Calculated properties

formula  space group  method  theoretical bandgap [eV]
orthorhombic BaCuGaP₂ (barium copper gallium phosphide)  Cmc2₁  hybrid DFT (HSE06)  0.41
rhombohedral Co₂Rh₄Be₃Al₂ intermetallic  R3̄m  DFT (r2SCAN)  0.00